With r2SCAN, we obtain for Mo2W (space group P-3m1, #164) (remark: without LO-TO splitting) a top optical phonon of 241 cm-1.
Calculations on AgPbAs (space group P42/mmc) with SevenNet-0 (machine-learned potential) (remark: without LO-TO splitting) yield a top optical phonon of 258 cm-1.